First-principles data

## reaction Mo((CH3)3CN)(N(CH3)2)* → Mo((CH3)3CN)* + N(CH3)2* on Mo(111)
RPBE//rev-vdW-DF2 results
remark: this method puts whole depositions too far uphill
ΔrE for separately adsorbed species: 0.51 eV

## elementary step CCH2CH2CCCHCHC* + O* → CCHCH2CCCHCHC* + OH* on Ru(0001)
rev-vdW-DF2 results
remark: not checked against measurements
ΔrE for separately adsorbed species: 0.59 eV